Computed values

crystal & space group & system & functional & remark & P_min (q = 0), lowest principal value of the elastic dipole tensor P_ij (P > 0 for expansion) [eV] & intermediate eigenvalue of the elastic dipole tensor in charge state 0 (positive for lattice expansion) [eV] & largest eigenvalue of the defect force-dipole tensor at charge 0 (positive when the defect expands the lattice) [eV] \\
\hline
wurtzite gallium nitride & P6_3mc & Mg_Ga–F_i, most stable geometry for each charge state & HSE & not checked against measurements & 11.8 & 13.3 & 21.4 \\
wurtzite aluminum nitride & P6_3mc & Ti_Al, most stable geometry for each charge state & r²SCAN & not checked against measurements & 3.3 & 7.1 & 9.0 \\